* SrInAlS<sub>4</sub> (space group P4/nbm, tetragonal): r²SCAN compression modulus 37 GPa
* Hf<sub>3</sub>Zr<sub>2</sub>C<sub>2</sub>N<sub>3</sub> (space group I4mm, tetragonal): GGA-PBEsol compression modulus 265 GPa
* Pd<sub>6</sub>InBi<sub>2</sub> (space group P-62m, hexagonal): GGA-PBEsol compression modulus 138 GPa
* LaYCu<sub>2</sub>Hf<sub>4</sub>N<sub>8</sub> (space group Amm2, orthorhombic): r²SCAN compression modulus 208 GPa